Calculated properties

Crystal; Space group; System; measured; Theory; Remark; Result
V3B4; Immm; -; density = 5.44 g/cm³ (D7b, Mn3B4 type, X-ray density); r2SCAN; -; "density 5.51 g/cm³; energy above competing phases 6 meV/atom; cohesive energy 6.42 eV/atom; states at Fermi level 0.38 per eV per atom"
monoclinic Rb₃TaO₃(O₂); P2₁/c; (101̄) slab; -; r2SCAN; perhaps lowered by a distortion; surface energy 0.26 J/m2